First-principles data

Calculations on P(ads) on Pt(111) with rev-vdW-DF2 yield a nearest-neighbour P_ads–Pt_surf distance of 2.26 angstrom.